Calculated properties

Within PET-OMat-S (machine-learned potential), CoPtNi5 (R3m) is found to have a bulk modulus of 208 GPa.
TaNb5W4Mo4 (Amm2) was studied in PET-MAD-S 1.6 (machine-learned potential), where its bulk modulus equals 164 GPa.
Ga5PAs4 (Imm2) was studied in PBEsol, where its bulk modulus equals 72 GPa.
MgHgTe2 (P3m1) was studied in PBEsol, where its bulk modulus equals 39 GPa.
Within MACE-MPA-0 (machine-learned potential), Sc3O (R-3c) is found to have a bulk modulus of 91 GPa.
MgZnHg4Se6 (Cm) was studied in N12, where its bulk modulus equals 48 GPa.
Sr3Sn5 (Cmcm) was studied in SevenNet-0 (machine-learned potential), where its bulk modulus equals 27 GPa.
TiCu2 (P6/mmm) was studied in PET-OMat-S (machine-learned potential), where its bulk modulus equals 136 GPa.
Co2Ni4CuPt3 (C2) was studied in EAM (force field), where its bulk modulus equals 196 GPa.
Within HSE06, TaMoNiAl (F-43m) is found to have a bulk modulus of 201 GPa.
HfZrFe2Cu (Cc) was studied in PET-OMat-S (machine-learned potential), where its bulk modulus equals 142 GPa.
Within PBEsol, Pt7ZnSi2 (I4/mmm) is found to have a bulk modulus of 234 GPa.
YCuO3 (Pbcm) was studied in MACE-MPA-0 (machine-learned potential), where its bulk modulus equals 135 GPa.
Within MACE-MPA-0 (machine-learned potential), BaSrLi2Bi2Te6 (Pm) is found to have a bulk modulus of 27 GPa.
SrCaCuN (Cmcm) was studied in PBEsol, where its bulk modulus equals 49 GPa.
Within PBEsol, ZrPtSi2 (Cmcm) is found to have a bulk modulus of 170 GPa.
Within PET-OMAD-S (machine-learned potential), Ga8Al3 (C2/m) (remark: doubtful: it relaxed to a cell whose proportions differ from the given one's by over 8%) is found to have a bulk modulus of 61 GPa.
Zn2Ga3Al3 (Immm) was studied in PBEsol, where its bulk modulus equals 72 GPa.
Within PBEsol, MgBeSn2P4 (I-4) is found to have a bulk modulus of 69 GPa.
Within GFN1-xTB (tight binding), GeC3 (P-4m2) is found to have a bulk modulus of 291 GPa.
Within SevenNet-l3i5 (machine-learned potential), Lu3Ni2PdPb3 (P-62m) is found to have a bulk modulus of 83 GPa.
Within PBEsol, SrBiO3 (R-3) is found to have a bulk modulus of 108 GPa.
Within PET-OMat-S (machine-learned potential), BaFeCuGa5 (C2/m) is found to have a bulk modulus of 56 GPa.
Al2TaNbO8 (Cm) was studied in SevenNet-l3i5 (machine-learned potential), where its bulk modulus equals 176 GPa.